Calculated properties

When FePdPtAu5 [Pmm2] is calculated with DFT-r2SCAN (remark: not the ground state; without LO-TO splitting), the maximum zone-center phonon frequency (no LO-TO splitting) is 179 cm-1.

When CaMgMo2N6 [P1] is calculated with DFT-PBEsol (remark: doubtful: it relaxed to a cell whose proportions differ from the given one's by over 8%; without LO-TO splitting), the maximum zone-center phonon frequency (no LO-TO splitting) is 1425 cm-1.

When Cu2CdSiSeS3 [P1] is calculated with SevenNet-l3i5 (machine-learned potential) (remark: without LO-TO splitting), the maximum zone-center phonon frequency (no LO-TO splitting) is 452 cm-1.

We ran DFT-PBEsol on ZnBi2 [P-3m1] (remark: without LO-TO splitting) and found that its maximum zone-center phonon frequency (no LO-TO splitting) is 134 cm-1.

When MgTiGe2O7 [C2] is calculated with SevenNet-0 (machine-learned potential) (remark: without LO-TO splitting), the maximum zone-center phonon frequency (no LO-TO splitting) is 861 cm-1.

We ran optB88-vdW on BiTeF [P63mc] (remark: without LO-TO splitting) and found that its maximum zone-center phonon frequency (no LO-TO splitting) is 210 cm-1.

When NbTeSe [P-3m1] is calculated with HSE06+D3(BJ) (remark: without LO-TO splitting), the maximum zone-center phonon frequency (no LO-TO splitting) is 325 cm-1.

We ran EAM (force field) on Au3Pd7 [C2/m] (remark: without LO-TO splitting) and found that its maximum zone-center phonon frequency (no LO-TO splitting) is 186 cm-1.